crystal, symmetry, method, remark, formation energy referenced to the Cmc21 phases of Si2N2O and Si2As2O [meV per atom]
Si4As3NO2, "P1, no. 1", LDA, doubtful: the cell and its end members may not have kept one structure, 102.8
Si2AsNO, P21, LDA, doubtful: the cell and its end members may not have kept one structure, 153.9